Computed values

According to transition-state theory on ωB97M-V//r2SCAN+rVV10, bis(2,4-dimethylpentadienyl)ruthenium adsorbed on a full inhibitor layer of acetic acid (bound by AcOH + OH* → C2H3O2* + H2O; 3.4 per nm²), less one molecule per cell, on amorphous SiO2 with 4.1 OH/nm² (lateral cell area: 1.45 nm²) (remark: not checked against measurements; one patch of a glass that a learned potential made; the slab has a lower form; with estimated vibrations) has an activation energy of non-dissociative desorption at 250 °C (Arrhenius) of 0.74 eV, a log10(k_des/s⁻¹) for molecular desorption at 150 °C of 10.1, a log10(k_des/s⁻¹) for molecular desorption at 250 °C of 11.8 and a log10(k_des/s⁻¹) for molecular desorption at 350 °C of 12.9.